DFT results

Zn5Se3Te2 [Imm2, No. 44] / DFT (r2SCAN) / longest distance from Zn to its first shell of neighbours: 2.635 Å